Computed values

HfTi3N2 in Amm2 was studied in GGA-PBEsol, where its density of states within about 0.2 eV of the Fermi energy equals 0.469 states/eV per atom.